Simulation summary

HSE06 on r2SCAN geometries gives an O atom (bonded to 4 In; 3.88 Å from the defect) at interstitial H (charge +1; as a hydroxyl; nearest metals Zn at 2.4 Å, In at 2.6 Å, Zn at 2.7 Å, In at 2.7 Å and In at 2.8 Å) in amorphous indium-zinc oxide (5:1 In:Zn) (remark: such values missed their lab check; a learned potential made the glass) a ¹⁷O QCC (C_Q) of 2.69 MHz.
HSE06 on r2SCAN geometries predicts that an O atom (bonded to 2 In and 1 Ga; 3.32 Å from the defect) at an O vacancy holding one H (charge -1; as H on metal; the missing O was bonded to 2 In and 1 Ga; nearest metals Ga at 1.9 Å, In at 2.2 Å, In at 2.3 Å, In at 3.0 Å and In at 3.6 Å) in amorphous indium-gallium oxide (2:1 In:Ga) (remark: such values missed their lab check; a learned potential made the glass; it may ionize in a larger cell; metals trap two of the electrons, and in HSE06 such forms are almost never as stable as charge +1; includes a lasting rearrangement of the glass) has a ¹⁷O QCC (C_Q) of 4.60 MHz.
DFT-r2SCAN predicts that an O atom (bonded to 2 In and 2 Zn; 3.57 Å from the defect) at an O vacancy with one H 2.8 Å away (charge -1; as H on metal; the missing O was bonded to 2 In, 1 Ga and 1 Zn; the metals nearest to the vacant site are In at 1.5 Å, In at 2.1 Å, Zn at 2.2 Å, Ga at 2.2 Å and Ga at 3.4 Å) in amorphous In-Ga-Zn oxide (In:Ga:Zn = 3:1:2) (remark: such values missed their lab check; a learned potential made the glass; metals trap two of the electrons, and in HSE06 such forms are almost never as stable as charge +1) has a ¹⁷O QCC (C_Q) of -3.01 MHz and a η_Q of 0.71.
HSE06 on r2SCAN geometries predicts that an O atom (bonded to 3 Ga; 1.69 Å from the defect) at an O vacancy (charge +2; the missing O was bonded to 2 Ga and 1 Zn; nearest metals Ga at 1.6 Å, Ga at 2.4 Å, Zn at 2.8 Å, Ga at 3.4 Å and Ga at 3.6 Å) in amorphous gallium-zinc oxide (5:1 Ga:Zn) (remark: such values missed their lab check; a learned potential made the glass) has a ¹⁷O QCC (C_Q) of 6.89 MHz.
LAK on r2SCAN geometries gives an O atom (bonded to 3 Ga; 2.17 Å from the defect) at interstitial H (charge -1; as a hydroxyl; nearest metals Zn at 2.6 Å, Zn at 2.7 Å, Ga at 2.7 Å, In at 2.8 Å and Ga at 2.9 Å) in amorphous oxide with a metal composition of In:Ga:Zn = 1:3:2 (remark: such values missed their lab check; a learned potential made the glass; metals trap two of the electrons, and in HSE06 such forms are almost never as stable as charge +1) a ¹⁷O QCC (C_Q) of 5.52 MHz.
DFT-r2SCAN gives an O atom (bonded to 1 In and 2 Ga; 2.68 Å from the defect) at an O vacancy holding one H (charge -1; as H on metal; the missing O was bonded to 3 In and 1 Zn; nearest metals In at 1.8 Å, In at 2.1 Å, Zn at 2.2 Å, In at 2.3 Å and Ga at 3.2 Å) in amorphous oxide with a metal composition of In:Ga:Zn = 2:1:1 (remark: such values missed their lab check; a learned potential made the glass; it may ionize in a larger cell; metals trap two of the electrons, and in HSE06 such forms are almost never as stable as charge +1) a ¹⁷O QCC (C_Q) of 5.55 MHz and a η_Q of 0.82.
HSE06 on r2SCAN geometries predicts that an O atom (bonded to 3 In and 1 Zn; 3.93 Å from the defect) at an O vacancy with one H 2.0 Å away (charge -1; as H on metal; the missing O was bonded to 3 In and 1 Ga; the metals nearest to the vacant site are Ga at 1.8 Å, In at 1.8 Å, In at 2.2 Å, In at 2.4 Å and Ga at 3.8 Å) in amorphous oxide with a metal composition of In:Ga:Zn = 3:2:1 (remark: such values missed their lab check; a learned potential made the glass; it may ionize in a larger cell; metals trap two of the electrons, and in HSE06 such forms are almost never as stable as charge +1) has a ¹⁷O QCC (C_Q) of 3.18 MHz.
HSE06 on r2SCAN geometries gives an O atom (bonded to 3 In and 1 Ga; 3.12 Å from the defect) at an O vacancy with one H 2.6 Å away (charge -1; as H on metal; the missing O was bonded to 3 In; the metals nearest to the vacant site are In at 1.6 Å, In at 2.2 Å, In at 2.5 Å, In at 2.8 Å and Ga at 3.0 Å) in amorphous indium-gallium oxide (3:1 In:Ga) (remark: such values missed their lab check; a learned potential made the glass; it may ionize in a larger cell; metals trap two of the electrons, and in HSE06 such forms are almost never as stable as charge +1) a ¹⁷O QCC (C_Q) of 2.99 MHz.
r2SCAN with semicore states gives an O atom (bonded to 3 Ga at 1.85 to 2.09 Å) (the higher in coupling of 2 such) in amorphous oxide with a metal composition of In:Ga:Zn = 1:4:1 (quenched sample no. 8, free of defects) (remark: such values missed their lab check; a learned potential made the glass) a ¹⁷O QCC (C_Q) of 4.38 MHz.
LAK on r2SCAN geometries predicts that an O atom (bonded to 4 In at 2.11 to 2.28 Å) (the lower in coupling of 2 such) in amorphous indium-zinc oxide (2:1 In:Zn) (quenched sample no. 4, free of defects) (remark: such values missed their lab check; a learned potential made the glass) has a ¹⁷O QCC (C_Q) of 1.68 MHz.
LAK on r2SCAN geometries predicts that an O atom (bonded to 3 In and 1 Ga; 3.43 Å from the defect) at an O vacancy (charge +2; the missing O was bonded to 2 In and 1 Ga; nearest metals Ga at 1.7 Å, In at 2.1 Å, In at 2.3 Å, In at 3.2 Å and Ga at 3.3 Å) in amorphous oxide with a metal composition of In:Ga:Zn = 3:1:1 (remark: such values missed their lab check; a learned potential made the glass) has a ¹⁷O QCC (C_Q) of -2.66 MHz.
LAK on r2SCAN geometries predicts that an O atom (bonded to 4 In; 3.47 Å from the defect) at two interstitial H from a split H2 (charge 0; as one H on metal and a hydroxyl; the metals nearest to either H are In at 1.7 Å, In at 2.7 Å, In at 2.8 Å, In at 2.9 Å and In at 3.2 Å) in am-In2O3 (remark: such values missed their lab check; a learned potential made the glass; includes a lasting rearrangement of the glass) has a ¹⁷O QCC (C_Q) of -1.77 MHz.
DFT-r2SCAN predicts that an O atom (bonded to 2 In and 1 Ga; to 1 In and 2 Ga without the defect; 2.51 Å from the defect) at an O vacancy with one H 3.0 Å away (charge +1; as H on metal; the missing O was bonded to 2 In and 2 Ga; the metals nearest to the vacant site are In at 2.2 Å, Ga at 2.4 Å, Ga at 2.4 Å, In at 2.8 Å and Ga at 3.4 Å) in amorphous indium-gallium oxide (1:1 In:Ga) (remark: such values missed their lab check; a learned potential made the glass) has a ¹⁷O QCC (C_Q) of 4.41 MHz and a η_Q of 0.25.
LAK on r2SCAN geometries predicts that an O atom (bonded to 3 In and 1 Zn at 2.04 to 2.36 Å) in amorphous In-Ga-Zn oxide (In:Ga:Zn = 5:1:6) (defect-free, quenched sample 7) (remark: such values missed their lab check; a learned potential made the glass; the sign means little, as η is near 1) has a ¹⁷O QCC (C_Q) of 2.31 MHz.
LAK on r2SCAN geometries predicts that an O atom (bonded to 2 Ga and 1 Zn; 3.86 Å from the defect) at an O vacancy (charge +2; the missing O was bonded to 4 Zn; nearest metals Zn at 2.2 Å, Zn at 2.5 Å, Zn at 2.6 Å, Ga at 3.3 Å and Ga at 3.6 Å) in amorphous oxide with a metal composition of In:Ga:Zn = 1:1:2 (remark: such values missed their lab check; a learned potential made the glass) has a ¹⁷O QCC (C_Q) of 5.04 MHz.
HSE06 on r2SCAN geometries gives an O atom (bonded to 2 In and 2 Zn; 3.27 Å from the defect) at an O vacancy holding one H (charge -1; as H on metal; the missing O was bonded to 4 Zn; nearest metals Zn at 1.7 Å, Zn at 1.8 Å, Zn at 1.9 Å, Zn at 2.1 Å and Zn at 3.2 Å) in amorphous In-Zn oxide (In:Zn = 1:5) (remark: such values missed their lab check; a learned potential made the glass; it may ionize in a larger cell; metals trap two of the electrons, and in HSE06 such forms are almost never as stable as charge +1; the sign means little, as η is near 1) a ¹⁷O QCC (C_Q) of 2.80 MHz.
LAK on r2SCAN geometries gives an O atom (bonded to 1 In and 3 Ga at 1.91 to 2.16 Å) in amorphous indium-gallium oxide (1:2 In:Ga) (quenched sample no. 7, free of defects) (remark: such values missed their lab check; a learned potential made the glass) a ¹⁷O QCC (C_Q) of -3.30 MHz.
LAK on r2SCAN geometries gives an O atom (bonded to 1 In and 3 Zn; 3.22 Å from the defect) at an O vacancy holding one H (charge +1; as H on metal; the missing O was bonded to 4 Zn; nearest metals Zn at 1.8 Å, Zn at 1.8 Å, Zn at 2.0 Å, Zn at 2.4 Å and Zn at 3.1 Å) in amorphous In-Zn oxide (In:Zn = 1:2) (remark: such values missed their lab check; a learned potential made the glass) a ¹⁷O QCC (C_Q) of 3.24 MHz.
HSE06 on r2SCAN geometries predicts that an O atom (bonded to 3 Zn; 2.78 Å from the defect) at interstitial H (charge +1; as a hydroxyl; nearest metals Zn at 2.4 Å, Zn at 2.4 Å, Zn at 2.4 Å, Ga at 2.6 Å and Zn at 2.8 Å) in amorphous gallium-zinc oxide (1:2 Ga:Zn) (remark: such values missed their lab check; a learned potential made the glass; includes a lasting rearrangement of the glass) has a ¹⁷O QCC (C_Q) of 3.96 MHz.
LAK on r2SCAN geometries gives an O atom (bonded to 4 Zn at 1.94 to 2.05 Å) in amorphous In-Zn oxide (In:Zn = 1:3) (defect-free, quenched sample 5) (remark: such values missed their lab check; a learned potential made the glass; the sign means little, as η is near 1) a ¹⁷O QCC (C_Q) of -2.22 MHz.
LAK on r2SCAN geometries predicts that an O atom (bonded to 1 Ga and 3 Zn; 3.06 Å from the defect) at interstitial H (charge -1; as H on metal; nearest metals Zn at 1.6 Å, Zn at 1.8 Å, Zn at 2.7 Å, Zn at 3.0 Å and Ga at 3.1 Å) in amorphous In-Ga-Zn oxide (In:Ga:Zn = 1:1:4) (remark: such values missed their lab check; a learned potential made the glass; usually not the lowest form at this charge) has a ¹⁷O QCC (C_Q) of 3.02 MHz.
HSE06 on r2SCAN geometries predicts that an O atom (bonded to 3 In and 1 Zn; 2.53 Å from the defect) at interstitial H (charge -1; as H on metal; nearest metals In at 1.9 Å, In at 2.0 Å, Zn at 2.5 Å, In at 3.0 Å and In at 3.6 Å) in amorphous oxide with a metal composition of In:Ga:Zn = 10:1:1 (remark: such values missed their lab check; a learned potential made the glass; usually not the lowest form at this charge; the sign means little, as η is near 1) has a ¹⁷O QCC (C_Q) of 2.61 MHz.
HSE06 on r2SCAN geometries gives an O atom (bonded to 1 In, 1 Ga and 1 Zn; 3.05 Å from the defect) at an O vacancy holding one H (charge -1; as H on metal; the missing O was bonded to 1 In, 2 Ga and 1 Zn; nearest metals In at 1.6 Å, Ga at 2.0 Å, Ga at 2.1 Å, Zn at 2.7 Å and Ga at 3.5 Å) in amorphous oxide with a metal composition of In:Ga:Zn = 2:3:1 (remark: such values missed their lab check; a learned potential made the glass; it may ionize in a larger cell; metals trap two of the electrons, and in HSE06 such forms are almost never as stable as charge +1) a ¹⁷O QCC (C_Q) of 4.77 MHz.
LAK on r2SCAN geometries gives an O atom (bonded to 2 Ga and 1 Zn; 3.23 Å from the defect) at an O vacancy holding two H (charge +2; as one H on metal and a hydroxyl; the missing O was bonded to 2 Ga and 1 Zn; nearest metals Ga at 1.6 Å, Zn at 2.7 Å, Ga at 2.8 Å, Ga at 2.8 Å and Ga at 3.1 Å) in amorphous oxide with a metal composition of In:Ga:Zn = 1:2:1 (remark: such values missed their lab check; a learned potential made the glass) a ¹⁷O QCC (C_Q) of 5.13 MHz.
DFT-r2SCAN predicts that an O atom (bonded to 1 Ga and 2 Zn; 2.95 Å from the defect) at an O vacancy holding two H (charge +2; as one H on metal and a hydroxyl; the missing O was bonded to 2 In, 1 Ga and 1 Zn; nearest metals In at 2.2 Å, Zn at 2.2 Å, In at 2.3 Å, Ga at 2.3 Å and In at 3.4 Å) in amorphous oxide with a metal composition of In:Ga:Zn = 5:1:3 (remark: such values missed their lab check; a learned potential made the glass) has a ¹⁷O QCC (C_Q) of 4.22 MHz and a η_Q of 0.85.
DFT-r2SCAN gives an O atom (bonded to 3 Ga; 2.65 Å from the defect) at an O vacancy holding one H (charge +1; as H on metal; the missing O was bonded to 3 Ga; nearest metals Ga at 1.9 Å, Ga at 2.2 Å, Ga at 2.6 Å, Ga at 2.7 Å and Ga at 2.9 Å) in amorphous Ga2O3 (remark: such values missed their lab check; a learned potential made the glass) a ¹⁷O QCC (C_Q) of 5.19 MHz and a η_Q of 0.39.
HSE06 on r2SCAN geometries predicts that an O atom (bonded to 4 In; to 3 In without the defect; 3.73 Å from the defect) at interstitial H (charge -1; as a hydroxyl; nearest metals In at 2.6 Å, In at 2.6 Å, In at 2.7 Å, Ga at 3.1 Å and In at 3.1 Å) in amorphous oxide with a metal composition of In:Ga:Zn = 4:1:1 (remark: such values missed their lab check; a learned potential made the glass; metals trap two of the electrons, and in HSE06 such forms are almost never as stable as charge +1; includes a lasting rearrangement of the glass) has a ¹⁷O QCC (C_Q) of 2.88 MHz.
LAK on r2SCAN geometries predicts that an O atom (bonded to 3 Ga; to 4 Ga without the defect; 2.21 Å from the defect) at an O vacancy holding one H (charge +1; as H on metal; the missing O was bonded to 3 Ga; nearest metals Ga at 1.9 Å, Ga at 2.2 Å, Ga at 2.5 Å, Ga at 3.4 Å and Ga at 3.4 Å) in amorphous indium-gallium oxide (1:5 In:Ga) (remark: such values missed their lab check; a learned potential made the glass; includes a lasting rearrangement of the glass) has a ¹⁷O QCC (C_Q) of 5.10 MHz.
HSE06 on r2SCAN geometries predicts that an O atom (bonded to 1 In, 1 Ga and 2 Zn; 2.73 Å from the defect) at an O vacancy (charge 0; the missing O was bonded to 2 In and 1 Zn; nearest metals In at 2.0 Å, Zn at 2.3 Å, In at 2.6 Å, Zn at 2.6 Å and In at 3.0 Å) in amorphous oxide with a metal composition of In:Ga:Zn = 2:1:3 (remark: such values missed their lab check; a learned potential made the glass; it may ionize in a larger cell) has a ¹⁷O QCC (C_Q) of -2.25 MHz.
LAK on r2SCAN geometries gives an O atom (bonded to 4 In; 2.96 Å from the defect) at interstitial H (charge +1; as a hydroxyl; nearest metals Zn at 2.5 Å, In at 2.6 Å, In at 2.6 Å, In at 2.7 Å and In at 3.1 Å) in amorphous indium-zinc oxide (1:1 In:Zn) (remark: such values missed their lab check; a learned potential made the glass; includes a lasting rearrangement of the glass) a ¹⁷O QCC (C_Q) of 1.61 MHz.
HSE06 on r2SCAN geometries predicts that an O atom (bonded to 3 In and 1 Zn; 3.11 Å from the defect) at an O vacancy with one H 3.5 Å away (charge -1; as H on metal; the missing O was bonded to 3 In and 1 Zn; the metals nearest to the vacant site are In at 1.9 Å, In at 2.2 Å, In at 2.2 Å, In at 2.4 Å and Zn at 2.9 Å) in amorphous oxide with a metal composition of In:Ga:Zn = 4:2:3 (remark: such values missed their lab check; a learned potential made the glass; it may ionize in a larger cell; metals trap two of the electrons, and in HSE06 such forms are almost never as stable as charge +1) has a ¹⁷O QCC (C_Q) of 2.34 MHz.
DFT-r2SCAN predicts that an O atom (bonded to 2 Ga and 1 Zn; 3.48 Å from the defect) at an O vacancy holding one H (charge +1; as H on metal; the missing O was bonded to 1 Ga and 3 Zn; nearest metals Zn at 1.7 Å, Zn at 2.1 Å, Ga at 2.7 Å, Zn at 2.7 Å and Ga at 3.5 Å) in amorphous oxide with a metal composition of In:Ga:Zn = 1:3:6 (remark: such values missed their lab check; a learned potential made the glass; the sign means little, as η is near 1) has a ¹⁷O QCC (C_Q) of 4.46 MHz and a η_Q of 0.98.